First-principles data

Q: What does DFT-PBE give for ordered Hf0.2Ti0.8N (I4/m)?
A: The softest optical mode frequency at q = 0 (negative if unstable) is 162.7 cm⁻¹.

Task: estimate the SevenNet-l3i5 (machine-learned potential) result for Hf2TaC3 (P-3m1).
Answer: softest optical mode frequency at q = 0 (negative if unstable) 84.79 cm⁻¹

Q: What does DFT-PBE give for platinum palladium silicide (PtPdSi) (I-4m2)?
A: The softest optical mode frequency at q = 0 (negative if unstable) is 165.1 cm⁻¹.

Task: estimate the DFT-PBEsol result for Nb3V (Pmma).
Answer: softest optical mode frequency at q = 0 (negative if unstable) 72.87 cm⁻¹

Task: estimate the PET-OMAD-S (machine-learned potential) result for Zr3Ti2VC6 (C2/m).
Answer: softest optical mode frequency at q = 0 (negative if unstable) 182.7 cm⁻¹

Q: What does DFT-PBEsol give for titanium vanadium oxide (TiVO4) (Pc)?
A: The softest optical mode frequency at q = 0 (negative if unstable) is 134.3 cm⁻¹.

Task: estimate the DFT-PBEsol result for Heusler Co2NiGe (Fm-3m).
Answer: softest optical mode frequency at q = 0 (negative if unstable) 174.2 cm⁻¹

Task: estimate the DFT-PBE result for indium copper oxide (InCu3O2) (R-3m).
Answer: softest optical mode frequency at q = 0 (negative if unstable) 53.92 cm⁻¹

Q: What does MACE-MPA-0 (machine-learned potential) give for CoNi4Al5 intermetallic (P4/m)?
A: The softest optical mode frequency at q = 0 (negative if unstable) is 125.9 cm⁻¹.

Q: What does PET-MAD-S 1.6 (machine-learned potential) give for ordered Zr0.5Ti0.5NbN2 (C2/m)?
A: The softest optical mode frequency at q = 0 (negative if unstable) is 59.25 cm⁻¹.

Task: estimate the PET-MAD-S 1.6 (machine-learned potential) result for ordered PdGe0.5Si0.5 (P21).
Answer: softest optical mode frequency at q = 0 (negative if unstable) 63.12 cm⁻¹

Task: estimate the DFT-PBE result for Ta2WCN2 (Amm2).
Answer: softest optical mode frequency at q = 0 (negative if unstable) 146.4 cm⁻¹